Simulation summary

[ωB97M-V//ωB97X-D3(BJ)] the gas-phase dissociation TiCl3(hfac)⁺ → TiCl3 + hfac⁺ (rearranged), hfac: hexafluoroacetylacetonato (remark: not checked against measurements): dissociation energy at 0 K = 3.49 eV
[r²SCAN] amorphous In-Ga oxide (In:Ga = 2:1), O atom (bonded to 3 In; 3.86 Å from the defect) at an O vacancy with one H 4.1 Å away (charge -1; as H on metal; the missing O was bonded to 1 In and 2 Ga; the metals nearest to the vacant site are In at 1.6 Å, In at 1.6 Å, In at 2.9 Å, In at 3.2 Å and Ga at 3.5 Å) (remark: such values missed their lab check; a learned potential made the glass; metals trap two of the electrons, and in HSE06 such forms are almost never as stable as charge +1): ¹⁷O quadrupolar coupling constant C_Q = 6.04 MHz, asymmetry parameter η of the electric field gradient tensor = 0.65